DFT results

the gas-phase reaction VO(OtBu)3 → VO(OH)(OtBu)2 + Me2C=CH2 was studied in PBE0-D3(BJ) (remark: not checked against measurements), where its reaction enthalpy at 298 K equals 83.0 kJ/mol and its reaction entropy at 298 K and 1 bar equals 200 J/(mol K).

Within CCSD(T)//PBE0-D3(BJ), the gas-phase reaction Ni(MeCp)2 + H2O → Ni(MeCp)(OH) + MeCpH (remark: not checked against measurements; the program warned about an electronic state) is found to have a reaction enthalpy at 298 K of 123.4 kJ/mol.

Within r²SCAN-D4//ωB97X-D3(BJ), the gas-phase reaction SiCl3(CH2CH2CH3) + Si(O)(OSiH3)2 → SiCl(OSiH3)2(OSiCl2(CH2CH2CH3)) (second reactant: a molecular model of a silanone, which is an Si=O; surface modeled: silica) (remark: not checked against measurements) is found to have a reaction enthalpy at 298 K of -318.8 kJ/mol.

Within PBE0-D3(BJ)//ωB97X-D3(BJ), RhCl(CO) + H₂O → RhH(OH)Cl(CO) (gas phase, oxidative addition) (remark: the same calculation in ωB97M-V missed its lab check on transition metals' reaction enthalpies) is found to have a reaction enthalpy at 298 K of -2.0 kJ/mol.

Within ωB97M-V//PBE0-D3(BJ), the gas-phase reaction Mg(NMe2)2 → MgH(NMe2) + MeN=CH2 (remark: not checked against measurements) is found to have a reaction enthalpy at 298 K of 127.6 kJ/mol, a Gibbs energy of reaction at 298 K and 1 bar of 78 kJ/mol, a Gibbs energy of reaction at 500 K and 1 bar of 41 kJ/mol and a Gibbs energy of reaction at 700 K and 1 bar of 5 kJ/mol.

the gas-phase reaction AlH3 → AlH2 + H was studied in rev-vdW-DF2//PBE0-D3(BJ) (remark: not checked against measurements), where its reaction enthalpy at 298 K equals 344.3 kJ/mol.

the gas-phase reaction PH2(NiPr2) → PH2(NHiPr) + propene was studied in ωB97M-V//PBE0-D3(BJ) (remark: not checked against measurements), where its reaction enthalpy at 298 K equals 63.2 kJ/mol, its Gibbs energy of reaction at 298 K and 1 bar equals 7 kJ/mol, its Gibbs energy of reaction at 500 K and 1 bar equals -33 kJ/mol and its Gibbs energy of reaction at 700 K and 1 bar equals -73 kJ/mol.

the gas-phase reaction MoI4 + NH3 → MoI3(NH2) + HI was studied in CCSD(T)//PBE0-D3(BJ) (remark: not checked against measurements), where its reaction enthalpy at 298 K equals 61.5 kJ/mol.

Within r²SCAN-D4//ωB97X-D3(BJ), the gas-phase protolysis SnCl4 + CH3OH → Sn(CH3O)Cl3 + HCl is found to have a reaction enthalpy at 298 K of 47.9 kJ/mol.

Within r²SCAN+rVV10//PBE0-D3(BJ), the gas-phase reaction Si(CH3)3(OC(CF3)(CHC(CF3)(O))) → Si(CH3)(OC(CF3)(CHC(CF3)(O))) + C2H6 (remark: not checked against measurements; a ground state's spin is unsure) is found to have a reaction enthalpy at 298 K of 187.4 kJ/mol.

Within r²SCAN-D4//PBE0-D3(BJ), the gas-phase reaction Al(acac)I2 → Al(acac)I + I (acac: acetylacetonate) (remark: not checked against measurements) is found to have a reaction enthalpy at 298 K of 352.0 kJ/mol.

the gas-phase reaction AlH(CH3)I → AlH(CH3) + I was studied in r²SCAN+rVV10//PBE0-D3(BJ) (remark: not checked against measurements), where its reaction enthalpy at 298 K equals 348.8 kJ/mol.

Within PW6B95-D3(BJ)//ωB97X-D3(BJ), the gas-phase conversion of SiCl(CH₃)₃ to Si(CH₃)₃(OCHO) via protonolysis by HCOOH with release of HCl is found to have a reaction enthalpy at 298 K of 6.5 kJ/mol.

the gas-phase reaction Al(nBu)Cl2 → AlHCl2 + C4H8 (C4H8: 1-butene) was studied in PBE0-D3(BJ) (remark: not checked against measurements), where its reaction enthalpy at 298 K equals 142.3 kJ/mol and its reaction entropy at 298 K and 1 bar equals 168 J/(mol K).

the gas-phase reaction Sc(OMe)3 + NH3 → Sc(NH2)(OMe)2 + MeOH was studied in CCSD(T)//PBE0-D3(BJ) (remark: not checked against measurements), where its reaction enthalpy at 298 K equals 75.1 kJ/mol.

the gas-phase reaction O3 → O2 + O was studied in RPBE//PBE0-D3(BJ) (remark: not checked against measurements), where its reaction enthalpy at 298 K equals 134.7 kJ/mol.

Within PBE0-D3(BJ)//ωB97X-D3(BJ), the addition channel of the gas-phase MoO₂Cl₂ + BCl₃ reaction leading to MoO(BCl₂O)Cl₃ (remark: not checked against measurements) is found to have a reaction enthalpy at 298 K of -47.0 kJ/mol.

Within r²SCAN-D4//ωB97X-D3(BJ), the gas-phase reaction Ru(C2H5)Cp(CO) + B(OH)(OSiH3)2 → RuH(OB(OSiH3)2)(C2H5)Cp(CO) (second reactant: a molecular model of boron's hydroxyl; surface modeled: silica) (remark: not checked against measurements; a species has a lower, rearranged form) is found to have a reaction enthalpy at 298 K of 11.5 kJ/mol.

Within PBE0-D3(BJ), the gas-phase reaction Si(CH3)3(OH) → Si(CH2)(CH3)2(OH) + H (remark: not checked against measurements) is found to have a reaction enthalpy at 298 K of 410.8 kJ/mol and a reaction entropy at 298 K and 1 bar of 127 J/(mol K).

Within RPBE//PBE0-D3(BJ), the gas-phase reaction Al(C2H5)2Cl → Al(C2H5)Cl + C2H5 (remark: not checked against measurements) is found to have a reaction enthalpy at 298 K of 271.0 kJ/mol.

the gas-phase reaction CH2NCCH → CH2N + CHC was studied in CCSD(T)//PBE0-D3(BJ) (remark: not checked against measurements), where its reaction enthalpy at 298 K equals 437.7 kJ/mol.

Within ωB97M-V//PBE0-D3(BJ), the gas-phase reaction MoOF4 + H2 → Mo(O)HF3 + HF (remark: not checked against measurements) is found to have a reaction enthalpy at 298 K of 100.7 kJ/mol, a Gibbs energy of reaction at 298 K and 1 bar of 89 kJ/mol, a Gibbs energy of reaction at 500 K and 1 bar of 82 kJ/mol and a Gibbs energy of reaction at 700 K and 1 bar of 75 kJ/mol.

the gas-phase reaction HMe-amd → CH3NHC(CH3)N + CH3 (HMe-amd: N,N'-dimethylacetamidine) was studied in rev-vdW-DF2//PBE0-D3(BJ), where its reaction enthalpy at 298 K equals 325.2 kJ/mol.

Within PBE0-D3(BJ), the gas-phase reaction TiCp2Cl2 + HF → TiCp2FCl + HCl (remark: not checked against measurements) is found to have a reaction enthalpy at 298 K of -5.3 kJ/mol and a reaction entropy at 298 K and 1 bar of 11 J/(mol K).

the gas-phase reaction Co(CH2CHCH2)(CO)3 → Co(CO)3 + CH2CHCH2 was studied in RPBE//PBE0-D3(BJ) (remark: not checked against measurements), where its reaction enthalpy at 298 K equals 200.3 kJ/mol.

the gas-phase reaction SiCl4 + H2S → SiCl3(SH) + HCl was studied in ωB97M-V//PBE0-D3(BJ) (remark: not checked against measurements), where its reaction enthalpy at 298 K equals 33.3 kJ/mol, its Gibbs energy of reaction at 298 K and 1 bar equals 29 kJ/mol, its Gibbs energy of reaction at 500 K and 1 bar equals 26 kJ/mol and its Gibbs energy of reaction at 700 K and 1 bar equals 23 kJ/mol.

the gas-phase reaction SbH2(OEt) → SbH + EtOH was studied in r²SCAN-D4//PBE0-D3(BJ) (remark: not checked against measurements), where its reaction enthalpy at 298 K equals 97.4 kJ/mol.

Within ωB97M(2)//PBE0-D3(BJ), the gas-phase reaction Ge2H6 + HF → GeH3F + GeH4 (remark: not checked against measurements) is found to have a reaction enthalpy at 298 K of -24.6 kJ/mol.

Within ωB97M(2)//PBE0-D3(BJ), the gas-phase reaction GaH2(NiPr2) → GaH3 + iPrN=CMe2 (remark: not checked against measurements) is found to have a reaction enthalpy at 298 K of 121.8 kJ/mol.

the gas-phase protolysis CuCl + HN(CH3)2 → Cu(N(CH3)2) + HCl was studied in PBE0-D3(BJ)//ωB97X-D3(BJ) (remark: the same calculation in ωB97M-V missed its lab check on transition metals' reaction enthalpies), where its reaction enthalpy at 298 K equals 146.1 kJ/mol.

Within ωB97M-V//ωB97X-D3(BJ), the gas-phase ligand-exchange reaction TiF₄ + SiH₂I₂ → TiF₃I + SiH₂FI (remark: not checked against measurements) is found to have a reaction enthalpy at 298 K of -9.6 kJ/mol, a Gibbs energy of reaction at 100 °C and 1 bar of -16.3 kJ/mol, a Gibbs energy of reaction at 200 °C and 1 bar of -18.2 kJ/mol, a Gibbs energy of reaction at 300 °C and 1 bar of -20.0 kJ/mol and a Gibbs energy of reaction at 400 °C and 1 bar of -21.8 kJ/mol.

Within optB88-vdW//PBE0-D3(BJ), the gas-phase reaction IrCp(CO)2 → Ir(CO)2 + Cp (remark: not checked against measurements; spin-orbit coupling is treated only roughly) is found to have a reaction enthalpy at 298 K of 367.4 kJ/mol.